Calculated properties

ordered Sc3In0.5Ga0.5 (P4/mmm, No. 123) by r²SCAN+SOC -> density of states within about 0.4 eV of the Fermi level 1.362 states/eV per atom
B2 IrAl (Pm-3m), Sc substituting for Ir, 12.5% Sc by GGA-PBEsol -> density of states within about 0.4 eV of the Fermi level 0.451 states/eV per atom
In6As5Sb (P-1, No. 2), sulfur at the arsenic position (site 2 of 3), on 1 of 10 sublattice sites by DFT-LDA -> density of states within about 0.4 eV of the Fermi level 0.452 states/eV per atom
Sr2Pd6Ga (C2/m) by HSE06 hybrid DFT -> density of states within about 0.4 eV of the Fermi level 0.248 states/eV per atom